First-principles data

compound & case & functional & remark & zirconium 3d5/2 core-electron binding energy shift (ΔCEBE) from the same level in the substrate [eV] & final-state (screening) contribution to the Zr 3d5/2 binding energy shift from the substrate line [eV] \\
\hline
hydroxylated m-ZrO2(-111) at a bridging OH coverage of 4.5 nm⁻² & surface Zr atom (bonded to 6 O, and to O of the adsorbate; 1.3 Å below the adsorbate-free surface's top heavy atom) beside the adsorbed product of the step O-Hf(NMe2)3* + H2O → O-Hf(NMe2)2(OH)* + HNMe2 (earlier: Hf(NMe2)4 binds at O-H and loses NMe2 as HNMe2), θ = 0.75 nm⁻² & r2SCAN ΔSCF on r2SCAN+rVV10 geometries & its lab check passed, but had no case like this; the product may have lower forms; less sure, as electrons probably drifted into a level that the hole pulls down; less sure for a transition metal in a compound & 0.30 & 0.11 \\